Computed values

formula, case, method, remark, result
clean InAs(001)-β2(2×4), "reaction Si2H6(g) → SiH3* + SiH3* (dissociative adsorption; SiH3 goes to the In atom and SiH3 to the As atom) at a threefold atom at the trench's edge and the dimer atom that it bears (bare In and bare As), 2.96 nm² cell", RPBE//r²SCAN+rVV10, not checked against measurements, "E_ads of the unreacted molecule (negative = bound) 0.33 eV; energy of the product at the best site found, relative to the separated reactants -0.22 eV"
"In-Ga-Zn oxide (amorphous, 5:1:6 metal atomic ratio)", "Zn atom (bonded to 5 O; 2.75 Å from the defect) at an O vacancy with one H 2.4 Å away (charge -1; as H on metal; the missing O was bonded to 1 In and 2 Zn; the metals nearest to the vacant site are Zn at 1.5 Å, Zn at 1.6 Å, In at 2.4 Å, Zn at 2.8 Å and Zn at 2.9 Å)", DFT-r2SCAN, "such values missed their lab check; a learned potential made the glass; it may ionize in a larger cell; metals trap two of the electrons, and in HSE06 such forms are almost never as stable as charge +1", ⁶⁷Zn quadrupolar coupling constant C_Q 21.2 MHz; asymmetry η_Q of the quadrupole coupling tensor 0.89